[PET-OMAD-S (machine-learned potential)] InAlCO [P3m1], -1.2% (0001) biaxial strain: energy relative to the unstrained structure = 3.068 meV/atom, direction-averaged in-plane stress σip (positive for tension) = -3.071 GPa
[WC] ordered ZnSe0.5Te0.5 [P3m1], +1.5% (11-20) biaxial strain (remark: doubtful: it includes the strain energy of another functional's geometry): energy relative to the unstrained structure = 12.41 meV/atom
[DFT-PBEsol] La2OSe2 [P21/c], +1.6% biaxial strain in the (001) plane: energy relative to the unstrained structure = 4.517 meV/atom, direction-averaged in-plane stress σip (positive for tension) = 1.910 GPa
[GFN1-xTB (tight binding)] Ga3PAs2 [P3m1], +0.5% (0001) biaxial strain: energy relative to the unstrained structure = 0.479 meV/atom, direction-averaged in-plane stress σip (positive for tension) = 0.618 GPa
[PET-OMat-S (machine-learned potential)] CuAu-ordered In0.5Ga0.5Sb, +1% uniaxial strain parallel to [110]: energy relative to the unstrained structure = 0.437 meV/atom, tension-positive uniaxial stress = 0.404 GPa
[DFT (r2SCAN)] InAlSb2 [P-4m2], -0.75% biaxial strain in the (001) plane: energy relative to the unstrained structure = 0.847 meV/atom, direction-averaged in-plane stress σip (positive for tension) = -0.574 GPa
[PET-OMat-S (machine-learned potential)] rock-salt lithium bromide [Fm-3m], [001], [110] shear strain component = +5.4%: energy relative to the unstrained structure = 3.788 meV/atom, shear stress σs = 1.075 GPa
[PET-OMAD-S (machine-learned potential)] ordered Ge0.5Si2.5N4 [Pm], uniaxial ε_[010] = +3%, ε⊥ = 0: energy relative to the unstrained structure = 13.62 meV/atom, tension-positive uniaxial stress = 13.27 GPa